(dimethylamino)dimethyl(3,3,3-trifluoropropyl)silane adsorbed on OH-terminated amorphous SiO2 (4.1 OH nm⁻²) (A = 1.45 nm² per cell) was studied in r²SCAN+rVV10 (remark: one patch of a glass that a learned potential made; the slab has a lower form), where its d(N_ads–H_surf), shortest equals 1.52 Å, its maximum Si-N bond strain in the molecule on adsorption equals 3 % and its Bader charge of the adsorbate equals 0.12 e.
Within r²SCAN+rVV10, aniline adsorbed on Cu2O(100) slab with 5.6 bridge-bonded OH per nm² (native Cu oxide model) (A = 1.43 nm² per cell) is found to have a d(N_ads–H_surf), shortest of 1.93 Å, a d(H_ads–O_surf), shortest of 2.15 Å and a Bader charge of the adsorbate of 0.03 e.